LaCrCl2F4 (I4/mmm), spins ferromagnetic by PBEsol => net magnetic moment μ 0.38 μ_B/atom